Ti6O(0001) [P-31c]/CdCl2(0001) [R-3m] by r2SCAN+rVV10 => dipole potential step across the interface 0.0482 eV